Computed values

ZnMnScS4 in Imma | r²SCAN | nearest-neighbour bond length d(Zn–S): 2.34 Å | nearest-neighbour bond length d(Mn–S): 2.41 Å | nearest-neighbour bond length d(Sc–S): 2.55 Å
IrMg₂ in Cmcm | r²SCAN | nearest-neighbour bond length d(Mg–Ir): 2.67 Å | shortest Mg–Mg bond length: 2.75 Å
ordered LiMg₀.₅Hg₀.₅F₄ in Cmmm | r²SCAN | nearest-neighbour bond length d(Li–F): 1.91 Å | nearest-neighbour bond length d(Mg–F): 1.92 Å | nearest-neighbour bond length d(Hg–F): 2.06 Å
CaCs₂H₂F₂ in I4/mmm | r²SCAN | nearest-neighbour bond length d(Ca–F): 2.27 Å | nearest-neighbour bond length d(Ca–H): 2.30 Å | nearest-neighbour bond length d(Cs–H): 3.16 Å